DFT-PBEsol gives a neutral Pt vacancy (6-fold site) in SrCaPt8B2 (space group P-31m) (36-atom cell, from the pure elements) a formation energy of 0.80 eV.
DFT-PBEsol predicts that a neutral Re vacancy in Sr2CoReO6 (space group P21/c) (40-atom cell, from the pure elements) (remark: not the ground state; doubtful) has a formation energy of 4.26 eV.
DFT-PBEsol gives a neutral interstitial N atom (N_i) in tetragonal Sr5Cu2O8 (strontium copper oxide) (space group No. 139) (45-atom cell, from the pure elements) a formation energy of 2.65 eV.
DFT-HSE06 predicts that a neutral Si-site vacancy (VSi) (site 1 of 7) in monoclinic ordered Ge0.5625Si0.4375 (space group No. 8) (48-atom cell, Si-rich) (remark: doubtful: it includes the strain energy of another functional's geometry) has a formation energy of 3.52 eV.
r²SCAN+SOC gives a neutral Pt vacancy (next to 8 Pt and 4 Ru) in RuPt6Pd (space group P4/mmm) (32-atom cell, from the pure elements) (remark: doubtful: it includes the strain energy of another functional's geometry) a formation energy of 0.82 eV.
r²SCAN+rVV10 predicts that a neutral Te antisite on the Ag site (TeAg) in tetragonal AgAlSiTe4 (space group No. 82) (35-atom cell, from the pure elements) (remark: doubtful: it includes the strain energy of another functional's geometry) has a formation energy of 1.95 eV.
DFT-HSE06 predicts that a neutral Sb antisite on the Sn site (SbSn) (6-fold site) in triclinic Ni3Sn2Sb2 (nickel tin antimonide) (space group No. 1) (35-atom cell, from the pure elements) (remark: doubtful: it includes the strain energy of another functional's geometry) has a formation energy of 0.21 eV.
AM05 gives a neutral Ti vacancy (next to 6 Al and 6 Ti) in Ti2Al (space group P-62m) (36-atom cell, Al-rich) (remark: doubtful: it includes the strain energy of another functional's geometry) a formation energy of 2.64 eV.